First-principles data

Calculations on BiO6Ra2Sc (space group Fm-3m) with GGA-PBEsol (remark: doubtful) yield a direction-averaged hole mass m_h (harmonic mean) of 1.207 m_0.